Computed values

compound  space group  system  functional  remark  result
MoNTi  I41md  -  PET-OMat-S (machine-learned potential)  without LO-TO splitting  highest optical phonon frequency at Γ 609 1/cm
Al2InN3  I-4m2  (001)-plane biaxial strain: -3%  HSE06@PBE  -  calculated energy band gap 2.95 eV
antifluorite Li2Te  -  uniaxial strain ε = +2.4% along [111]  GW (G₀W₀@PBE)  -  calculated energy band gap 3.69 eV
TiNbSiGe  Cmm2  -  DFT (PBEsol)  -  volume per atom 15.5 Å^3/atom
B6P  R-3m  (0001)-plane biaxial strain: +1.2%  DFT (PBEsol)  -  effective mass of electrons 0.37 m₀
AlPPt5  P4/mmm  -  PET-OMAD-S (machine-learned potential)  -  modulus of rigidity (Hill average) 78.05 GPa; VRH Young's modulus 210.4 GPa; elastic modulus C11 316.6 GPa; elastic modulus C12 202.7 GPa; elastic modulus C13 173.5 GPa; elastic modulus C33 343.3 GPa
B2 RuAl  Pm-3m  at 2.5 GPa  DFT (PBEsol)  without LO-TO splitting  highest optical phonon frequency at Γ 329 1/cm
Al2CuRu  P4/mmm  -  MACE-MPA-0 (machine-learned potential)  -  formation energy -0.53 eV/atom
B8Y3Zr  P6/mmm  -  PET-OMAD-S (machine-learned potential)  -  modulus of rigidity (Hill average) 159.5 GPa; VRH Young's modulus 363.2 GPa; elastic modulus C11 381.3 GPa; elastic modulus C12 58.04 GPa; elastic modulus C13 73.34 GPa; elastic modulus C33 336.1 GPa
AuIn2  Fm-3m  uniaxial strain ε = -1% along [001]  SevenNet-0 (machine-learned potential)  -  strain energy per atom 0.213 meV/atom; uniaxial stress (+ tensile, − compressive) -0.269 GPa
AgCNO  R3m  -  GW (G₀W₀@PBE)  -  calculated energy band gap 3.67 eV
B2 AlRh  Pm-3m  -  LAK  -  volume per atom 13.6 Å^3/atom